| Formula | System | Theory | Remark | Result |
|---|---|---|---|---|
| α-quartz SiO₂ | interstitial O (Oᵢ), defect charge of 0 | r2SCAN meta-GGA | - | Bader charge of one Si atom 3.6 Å from the defect center 3.23 e; average Bader charge of 2 O atoms 3.8 Å from the defect center -1.60 e; Bader charge of one Si atom 4.3 Å from the defect center 3.23 e |
| clean Si(100)-p(2×2) with buckled dimers | surface Si atom (bonded to 3 Si, and to N of the adsorbate; 0.2 Å below the adsorbate-free surface's top heavy atom) beside the adsorbed product of the step HfCp(NMe2)3 → Hf(C5H5)(NMe2)2* + NMe2*, surface coverage 0.85 nm⁻² | r2SCAN on r2SCAN+rVV10 geometries | the product may have lower forms | net Bader charge of the silicon atom in the ground state 0.86 e; final-state partial charge on Si from Bader analysis, including the charge of the core hole -0.29 e |